{"formula": "baddeleyite (ZrO₂)", "case": "Cl–N complex (ClO–NO), charge +1, spin 1/2, on the O site with 3 Zr at a mean 2.09 Å and the O site with 3 Zr at a mean 2.09 Å, about C1 symmetry, nucleus: O with 4 Zr at 2.19 to 2.31 Å, 2.89 Å from the atom with the most spin", "xc": "DD-PBE0 on HSE06 geometries", "remark": "this charge is never the stable one", "isotropic ¹⁷O HFCC [MHz]": -6.60, "¹⁷O anisotropic hfi parameter (A∥ − a)/2 [MHz]": -2.90, "¹⁷O quadrupole coupling constant [MHz]": 0.79, "Voronoi spin population of the atom [electrons]": 0.017}
{"formula": "polar orthorhombic HfO₂", "sg": "Pca2₁, orthorhombic", "case": "Mg–Si complex (MgHf–SiHf), charge -1, spin 1/2, about C1 symmetry, nucleus: O with 1 Si at 1.89 Å and 2 Hf at 2.09 to 2.21 Å, 2.19 Å from the atom with the most spin", "xc": "DD-PBE0 on HSE06 geometries", "remark": "this charge is never the stable one; the electron may be partly the host's own", "isotropic ¹⁷O HFCC [MHz]": -53.6, "¹⁷O anisotropic hfi parameter (A∥ − a)/2 [MHz]": -42.4, "¹⁷O quadrupole coupling constant [MHz]": -3.18, "Voronoi spin population of the atom [electrons]": 0.249}
{"formula": "α-quartz GeO₂", "sg": "P3₁21, trigonal", "case": "Hf–Hf complex (HfGe–HfGe), charge +1, spin 1/2, about C1 symmetry, nucleus: O with 1 Ge at 1.73 Å and 1 Hf at 1.92 Å, 2.68 Å from the atom with the most spin", "xc": "DD-PBE0 on HSE06 geometries", "remark": "a lower, rearranged state exists", "isotropic ¹⁷O HFCC [MHz]": -3.98, "¹⁷O anisotropic hfi parameter (A∥ − a)/2 [MHz]": -5.65, "¹⁷O quadrupole coupling constant [MHz]": -4.86, "Voronoi spin population of the atom [electrons]": 0.028}
{"formula": "corundum (Al₂O₃)", "case": "Hf–Hf complex (HfAl–HfAl), charge +1, spin 1/2, about D3 symmetry, nucleus: O with 4 Al at 1.87 to 1.98 Å, 3.59 Å from the atom with the most spin, mean of 3 alike", "xc": "hybrid DFT (HSE06)", "isotropic ¹⁷O HFCC [MHz]": -1.14, "¹⁷O anisotropic hfi parameter (A∥ − a)/2 [MHz]": -0.21, "¹⁷O quadrupole coupling constant [MHz]": 2.34, "ηQ": 0.76, "Voronoi spin population of the atom [electrons]": 0.000}